Calculated properties

Compound  Case  Method  Remark  Result
dried non-crystalline SiO2 featuring exposed, strained Si sites and free OH groups at an areal density of 1.4 nm⁻²  reaction PH3 → PH2* + H* (with the H going to the surface's O, opening one of the surface's Si-O bonds), at a gas pressure of 10 Pa, in a 1.45 nm² simulation cell  transition-state theory on optB88-vdW//r2SCAN+rVV10  r2SCAN+rVV10 missed its lab check on sticking probabilities; one patch of a glass that a learned potential made; the product can fall back, so it assumes a further step that takes 1 s; the slab has a lower form  log10 of the net rate per site in s⁻¹ at 150 °C, for this reaction in the absence of competing ones -2.7; log10 of the net rate per site in s⁻¹ at 250 °C, for this reaction in the absence of competing ones -2.1; log10 of the net rate per site in s⁻¹ at 350 °C, for this reaction in the absence of competing ones -2.9; log10 of the net rate per site in s⁻¹ at 450 °C, for this reaction in the absence of competing ones -4.0
bare W(110)  reaction MoCl5 → MoCl4* + Cl* at a full inhibitor layer of butylamine (bound by BuNH2 → C4H10N* + ½ H2; 6.1 per nm²), 1.48 nm² cell, gas at 10 Pa  transition-state theory on r2SCAN+rVV10  not checked against measurements; each molecule is taken to wait as the bound ion; from a constrained structure, not a true saddle; the adsorbed precursor is ionized, so this holds only at about one per cell; the final products' energy is unknown; the top may be a constrained point on the way into the layer; with estimated vibrations  log10 of the net rate per site in s⁻¹ at 250 °C, for this reaction in the absence of competing ones -13.5; log10 of the net rate per site in s⁻¹ at 400 °C, for this reaction in the absence of competing ones -9.6; log10 of the net rate per site in s⁻¹ at 550 °C, for this reaction in the absence of competing ones -8.0
clean Ru(0001)  reaction Hf(NMe2)4 → C8H23HfN4* + H* (by C-H scission; Hf(NMe2)4 = tetrakis(dimethylamido)hafnium) at a full inhibitor layer of benzenethiol (bound by PhSH → C6H5* + S* + ½ H2; 1.9 per nm²), less one molecule per cell,, at a gas pressure of 10 Pa, in a 1.57 nm² simulation cell  transition-state theory on rev-vdW-DF2//r2SCAN+rVV10  not checked against measurements; assumes that the H is carried off; with estimated vibrations  log10 of the net rate per site in s⁻¹ at 150 °C, for this reaction in the absence of competing ones 4.1; log10 of the net rate per site in s⁻¹ at 250 °C, for this reaction in the absence of competing ones 2.6; log10 of the net rate per site in s⁻¹ at 350 °C, for this reaction in the absence of competing ones 1.2
β-Si3N4(0001) with a mixed termination of Si-H at 6.0 nm⁻² and NH at 6.0 nm⁻²  reaction Si-H* + HfCl4 → Si-Cl* + HfHCl3, at a gas pressure of 10 Pa, in a 1.50 nm² simulation cell  transition-state theory on rev-vdW-DF2//r2SCAN+rVV10  this method missed its lab check on sticking probabilities  log10 of the net rate per site in s⁻¹ at 150 °C, for this reaction in the absence of competing ones -14.0; log10 of the net rate per site in s⁻¹ at 250 °C, for this reaction in the absence of competing ones -11.5; log10 of the net rate per site in s⁻¹ at 350 °C, for this reaction in the absence of competing ones -9.9; log10 of the net rate per site in s⁻¹ at 450 °C, for this reaction in the absence of competing ones -8.6
OH-terminated amorphous Al2O3 (7.2 OH nm⁻²)  reaction O-H* + Zr(NMe2)4 → O-Zr(NMe2)3* + HNMe2 (Zr(NMe2)4 = tetrakis(dimethylamido)zirconium), at a gas pressure of 10 Pa, in a 1.11 nm² simulation cell  transition-state theory on r2SCAN+rVV10  this method missed its lab check on sticking probabilities; crowded by its periodic images; includes a surface proton's move; one patch of a glass that a learned potential made; the slab has a lower form  log10 of the net rate per site in s⁻¹ at 150 °C, for this reaction in the absence of competing ones 4.2; log10 of the net rate per site in s⁻¹ at 250 °C, for this reaction in the absence of competing ones 4.1; log10 of the net rate per site in s⁻¹ at 350 °C, for this reaction in the absence of competing ones 4.1; log10 of the net rate per site in s⁻¹ at 450 °C, for this reaction in the absence of competing ones 4.1